Simulation summary

crystal & case & method & remark & result \\
\hline
α-quartz germanium dioxide & Gd substitutional on Ge & HSE06 & - & d$_{min}$(Gd–O), q = +3 2.00 Å; off-centre displacement of the Gd atom at charge +3 2.11 Å; d$_{min}$(Gd–O), q = +2 2.07 Å; off-centre displacement of the Gd atom at charge +2 1.27 Å; d$_{min}$(Gd–O), q = +1 2.08 Å; off-centre displacement of the Gd atom at charge +1 1.48 Å \\
YAG (YAG) & Gd substitutional on Y & DD-RSH-CAM & this charge state isn't settled & d$_{min}$(Gd–O), q = +2 2.31 Å; off-centre displacement of the Gd atom at charge +2 0.23 Å; d$_{min}$(Gd–O), q = -1 2.34 Å; off-centre displacement of the Gd atom at charge -1 0.10 Å \\